Calculated properties

Compound	Functional	Stretched Ti-I bond length in the TS geometry (bond breaking) [Å]	Forming I-Si bond distance at the TS [Å]	TS imaginary mode frequency with a frozen slab (absolute value) [cm-1]	net atomic Bader charges summed over the adsorbate in the transition state [e]	ΔE_ZPE‡ for the forward reaction [eV]
surface reaction TiI4(ads) + SiH3(ads) → TiI3(ads) + SiH3I(ads) on Si-terminated C54 TiSi2(111)	rev-vdW-DF2	3.64	2.63	28	-0.61	-0.03